Simulation summary

CoNiO2 [R-3m], +3.6% biaxial strain in the (0001) plane, other dimensions held by MACE-MPA-0 (machine-learned potential) → lowest q = 0 optical phonon frequency ν_opt (minus sign if imaginary) 129.4 cm-1
Na2PtSe2 [Cmc21] by GGA-PBEsol → lowest q = 0 optical phonon frequency ν_opt (minus sign if imaginary) 21.10 cm-1
Mo3S5Se [R3] by GFN1-xTB (tight binding) (remark: doubtful: it relaxed to a cell whose proportions differ from the given one's by over 8%) → lowest q = 0 optical phonon frequency ν_opt (minus sign if imaginary) 81.56 cm-1
CdPb6STe6 [R3m] by MACE-MPA-0 (machine-learned potential) → lowest q = 0 optical phonon frequency ν_opt (minus sign if imaginary) 15.88 cm-1
MnSn [P213] by r²SCAN → lowest q = 0 optical phonon frequency ν_opt (minus sign if imaginary) 50.25 cm-1
B2KO6Ta [R-3] by SevenNet-l3i5 (machine-learned potential) → lowest q = 0 optical phonon frequency ν_opt (minus sign if imaginary) 100.4 cm-1
InSnTe3 [P-31m] by r2SCAN+D3(BJ) → lowest q = 0 optical phonon frequency ν_opt (minus sign if imaginary) 36.11 cm-1
Ag8Al [I4/mmm], +1.5% biaxial strain in the (110) plane by EAM (force field) → lowest q = 0 optical phonon frequency ν_opt (minus sign if imaginary) 81.75 cm-1